Simulation summary

formula	case	theory	remark	result
C + Fe system (two neutral atoms in free space)	unrestricted formalism, lowest electronic state obtained	scalar-relativistic Hartree-Fock	unlike r2SCAN's	2M_S at R = 0.8 Å 2
gaseous Zr(SMe)4	name: tetrakis(methanethiolato)zirconium	ωB97X-D3(BJ)	-	zirconium–sulfur distance (centre to ligand) 2.404 Å; smallest S–Zr–S valence angle 108 deg; largest S–Zr–S bond angle 111 deg
the gas-phase addition MoO2Br2 + BH3 → MoH(O)(BH2O)Br2	-	ωB97X-D3(BJ)	-	distance in the product between the formerly bonded B and H atoms 4.35 Å; Mayer bond index for the cleaved B-H bond in the product 0.00; distance between the newly bonded Mo and H atoms in the product 1.66 Å; Mayer bond index for the Mo-H bond formed in the product 0.90; distance between the newly bonded B and O atoms in the product 1.35 Å; Mayer bond index for the B-O bond formed in the product 1.11
HF/diamond(100)-(2×1) with one H on every dimer atom	molecular adsorption, coverage 0.99 nm⁻²	r2SCAN+rVV10	-	smallest interatomic distance between non-bonded adsorbate H and surface H atoms 1.92 Å; largest change in F-H bond length on adsorption 0.005 Å